DFT results

Task: estimate the DFT-r2SCAN result for cubic intermetallic HfOsIrAl (space group F-43m).
Answer: shear elastic modulus 136 GPa and Young's modulus (Y) 345 GPa

Q: What does a fit to the RPA's screening (on r2SCAN's bands) give for triclinic lithium strontium gallium nitride (LiSrGaN2) (space group P-1)?
A: The range-separation parameter μ is 1.34 Å⁻¹.

Q: What does DFT-r2SCAN give for monoclinic Zr3Sn2ON (space group P2/m)?
A: The formation energy per atom is -1.35 eV/atom.

Q: What does DFT-PBEsol give for the hexagonal ordered Ti3In0.5Ga0.5 (20-21) surface (space group P-6m2)?
A: The surface formation energy is 1.96 J/m^2.

Task: estimate the G0W0 with spin-orbit coupling result for TlSb3(N3)12 (space group P1).
Answer: calculated bandgap energy 2.17 eV

Q: What does r2SCAN+U+rVV10 give for rhombohedral NaFe(CO3)(SeO3) (space group R3)?
A: The incompressibility is 70 GPa.

Task: estimate the G0W0 with spin-orbit coupling result for IrAsSe (space group Pmn21).
Answer: calculated bandgap energy 1.04 eV

Q: What does DFT-r2SCAN give for Sr5Si3F (space group I4/mcm)?
A: The calculated bandgap energy is 0.00 eV.

Task: estimate the r2SCAN+rVV10 result for hexagonal potassium sulfide (K2S2) (space group P-62m).
Answer: density 1.98 g/cm3, energy relative to competing phases -30 meV/atom and cohesion energy 3.12 eV/atom
Experiment gives it a density of 1.89 g/cm³ (Na2O2 type, sample heated to 320 C under N2).

Task: estimate the DFT-PBEsol result for a (11-28) slab of hexagonal holmium scandium hafnium boride (Ho2ScHfB8) (space group P6/mmm).
Answer: surface formation energy 2.75 J/m^2

Q: What does r2SCAN+rVV10 give for trigonal ordered Zr1.5Ti1.5W2S10 (space group P3)?
A: The formation energy per atom is -1.32 eV/atom.

Q: What does DFT-r2SCAN give for orthorhombic Rh (space group Amm2)?
A: The density is 12.13 g/cm3, the energy relative to competing phases is 72 meV/atom, the cohesion energy is 5.37 eV/atom and the DOS at the Fermi level is 1.28 per eV per atom.
In experiments on Rh (cubic, Fm-3m), the density is 12.4 g/cm³. In experiments on Rh (fcc, Fm-3m), the cohesive energy is 5.75 eV per atom.